{"compound": "Sc5SiSe3S", "space_group": "Cm", "method": "MS1", "remark": "doubtful: it includes the strain energy of another functional's geometry", "energy of mixing from Sc5SiSe4 and Sc5SiS4 in the I4/m structure [meV/atom]": 6.769}
{"compound": "monoclinic Sc₅SiSeS₃", "space_group": "Cm", "method": "MS1", "remark": "doubtful: it includes the strain energy of another functional's geometry", "energy of mixing from Sc5SiSe4 and Sc5SiS4 in the I4/m structure [meV/atom]": 7.302}